r2SCAN+U run on Cr(BF₄)F₂ (P1̄) finished: density = 3.11 g/cm³, energy above competing phases = 23 meV/atom
DFT-r2SCAN run on Nb₂O₃ (C2/c), element: Li finished: capacity on filling it with Li = 111 mAh/g
DFT-r2SCAN run on Cu₅In₃ (Pm) finished: energy of formation = 0.0 eV per atom
DFT-r2SCAN run on LiHoCdP₂ (P2/m) (remark: 4f moments left out) finished: net moment = 0.0 μB per atom
DFT-r2SCAN run on CuIr₃O₈ (Immm) finished: density = 10.17 g/cm³, energy above competing phases = -3 meV/atom, cohesive energy = 4.87 eV/atom, states at Fermi level = 0.50 per eV per atom
DFT-r2SCAN run on CaMn₃GaGe (P6̄m2) finished: volume = 18 Å³ per atom
r2SCAN+U run on MgTi₂O₄ (I4₁/a) finished: bulk modulus = 163 GPa
DFT-r2SCAN run on Ti₄MnGa₃ (P4/mmm), (101) slab finished: surface energy = 1.8 J/m²